DFT results

With PET-OMat-S (machine-learned potential), we obtain for ZrMo2Ga4 in I4/mmm a bulk modulus of 143 GPa.
With BLYP, we obtain for the calcium thiosilicate(010) surface in Fddd (11.9 Å film) an electron affinity of 2.80 eV.
Calculations on Mn3Pd7 in C2/m with r²SCAN (remark: not the ground state) yield a density of states within about 0.2 eV of the Fermi level of 0.520 states/eV per atom, a spin polarisation near the Fermi level of -21.51 % and a largest spin moment on one atom of 4.136 μB.
With GGA-PBEsol, we obtain for a neutral vacant Te site (site 8 of 10) in Nb3Te5 in P1 (32-atom cell, Te-rich) a defect formation energy of 3.60 eV.
Calculations on a neutral Co-on-Al antisite (12-fold site) in TiCo2Al5 in I4/mmm (32-atom cell, from the pure elements) with vdW-DF2 (remark: doubtful: it includes the strain energy of another functional's geometry) yield a defect formation energy of 0.33 eV.
Calculations on Cd6Sn2S4Te3Se in Fmm2 with r²SCAN yield a mean distance from Te to its 6 nearest neighbours of 3.003 Å.
Calculations on the Ru2Co(11-20) surface in P-6m2 (5.3 Å film) with r2SCAN+rVV10 (remark: doubtful: it includes the strain energy of another functional's geometry) yield a surface energy of 3.29 J/m2.
Calculations on MgZnMo2O8 in P2 with HSE03 yield a computed widest gap near the Fermi level of 3.467 eV and a computed gap between filled and empty levels of 3.467 eV.
Calculations on the neutral Zr self-interstitial in Hf2ZrS4Se2 in P-3m1 (36-atom cell) with DFT-LDA (remark: doubtful) yield a net spin moment of the cell of 0.000 μB.
Calculations on V2MoFe in Pmma with PET-OMat-S (machine-learned potential) yield an elastic Debye temperature of 450.8 K.
Calculations on a neutral vacant Ni site (next to 1 Co, 3 Mn and 8 Ni) in MnCoNi6 in C2/m (32-atom cell, from the pure elements) with r²SCAN yield a defect formation energy of 1.61 eV.
Calculations on Au substituting for Mg in SrMg2H6 in P-31m (1 in 6) with CAM-B3LYP yield a computed gap between filled and empty levels of 3.699 eV, a net spin moment of the cell of 1 μB and a largest spin moment on one atom of 0.295 μB.
Calculations on PbTiO3 in C2/m with GGA-PBEsol yield an energy of formation of -2.33 eV/atom. Experimentally, PbTiO3 (distorted CaTiO3 type, P4mm) has a formation enthalpy of -286.5 kcal/mol, or -2.485 eV/atom (298 K).
With GW (G₀W₀@HSE06), we obtain for a neutral Te-on-S antisite in Zn3S2Te in Imm2 (30-atom cell) a computed widest gap near the Fermi level of 2.696 eV and a computed gap between filled and empty levels of 2.696 eV.
Calculations on the RbBrF2(11-20) surface in R-3m (6.8 Å film) with r²SCAN yield an electron affinity of 2.81 eV.
Calculations on MgPd2Cu in Fm-3m with GGA-PBEsol yield an energy of formation of -0.46 eV/atom.
Calculations on Ca substituting for Sr in Sr2FeAuO6 in R-3 (1 in 6) with r²SCAN (remark: not the ground state) yield a substitution energy of 0.12 eV.
With r²SCAN, we obtain for Fr2CuF5 in P4/mmm (remark: doubtful: the cell's symmetry or starting geometry may have kept it from a lower structure) a density of states within about 0.4 eV of the Fermi level of 0.249 states/eV per atom and a spin polarisation near the Fermi level of 49.64 %.
With r²SCAN, we obtain for a two-dimensional crystal of Ga2TeSe in P63mc (2 layers) (remark: doubtful) an ionization energy of 5.76 eV.
Calculations on Cd substituting for Sn in MnCo2Sn in Fm-3m (25% Cd) with HSE12 yield a density of states within about 0.4 eV of the Fermi level of 0.234 states/eV per atom, a spin polarisation near the Fermi level of -23.44 %, a net spin moment of the cell of 31.99 μB and a largest spin moment on one atom of 4.295 μB.
Calculations on the VSnS4(001) surface in P21/c (9.3 Å film) with GGA-PBEsol yield a net moment of 0.14 μB/atom.
Calculations on the ZrNi2In5(100) surface in I4/mmm (6.5 Å film) with DFT-LDA yield a work function of 4.30 eV.
Calculations on the (010) surface of In2F3 in C2/m (8.6 Å film) with HSE yield a computed smallest direct gap of 2.754 eV.
Calculations on the Mg2AuSn(110) surface in P4/mmm (9.2 Å film) with r2SCAN+rVV10 (remark: doubtful) yield a density of states within about 0.2 eV of the Fermi level of 0.376 states/eV per atom.
With HSE, we obtain for the (110) surface of Sr4Mg3Ag in P4/mmm (14.3 Å film) a work function of 2.79 eV.
With r2SCAN+D3(BJ)-ATM+SOC, we obtain for Sr substituting for Mg (site 2 of 2) in Mg2ScWO6 in R3 (1 in 8) a density of states within about 0.4 eV of the Fermi level of 0.460 states/eV per atom.
With HSE, we obtain for a neutral Se vacancy (site 4 of 8) in Nb2WMoSe8 in P3m1 (36-atom cell) a density of states within about 0.4 eV of the Fermi level of 0.344 states/eV per atom.
Calculations on a neutral Po vacancy in polonium in R-3m (32-atom cell) with GGA-PBEsol yield a density of states within about 0.4 eV of the Fermi level of 0.589 states/eV per atom.
Calculations on the (010) surface of LaSbP2 in Cm (15.9 Å film) with HSE yield an ionization energy of 4.54 eV.
Calculations on a neutral vacant Hf site in HfTaAl4 in F-43m (48-atom cell) with GGA-PBEsol yield a density of states within about 0.4 eV of the Fermi level of 0.408 states/eV per atom.
With HSE, we obtain for MnFeCu4Ga6 in I4/mmm (remark: doubtful: it includes the strain energy of another functional's geometry) an energy of mixing from FeCu2Ga3 and MnCu2Ga3 in the P4/mmm structure of 16.85 meV/atom.
With MACE-MPA-0 (machine-learned potential), we obtain for a neutral vacant Cd site in MgCd6ZnSe8 in I-4m2 (32-atom cell, from the pure elements) a defect formation energy of 2.09 eV.